Computed values

With HSE, we obtain for cubic WV (Fd-3m) a calculated bandgap of 0.00 eV.
Calculations on orthorhombic LiAgTe (Cmme) with GGA-PBEsol yield a static relative permittivity of 8.7.
With r2SCAN+rVV10, we obtain for cubic Cu6BSn2 (Fm-3m) a heat of formation of 0.21 eV per atom.
Calculations on monoclinic Cd2Zn2SeS3 (C2) with r²SCAN yield a theoretical density of 4.779 g cm⁻³, a mean nearest-neighbour (NN) spacing of 2.405 Å, an a-axis length of 12.58 Å, a cell parameter along the b axis of 5.724 Å, a c of 5.730 Å and a conventional unit-cell parameter β of 116.6 deg.
Calculations on NiBiIn4 (P4/mmm) with r2SCAN+rVV10 yield a V/N of 24.9 Å3/atom.
With GGA-PBEsol, we obtain for hexagonal Li2Sr2PAs (P-6m2) a Debye temperature from elastic constants of 370.3 K.
Calculations on monoclinic NbSn2PtSe8 (P2/m) with HSE06+D3(BJ) yield a N(E) within ~0.4 eV of EF of 0.228 states/eV per atom.
Calculations on tetragonal HfCoPt2 (P4/mmm) with r²SCAN yield a N(E) within ~0.4 eV of EF of 0.379 states/eV per atom, a spin polarization P close to the Fermi level of -56.29 % and a maximum atom-resolved spin moment of 1.309 μB.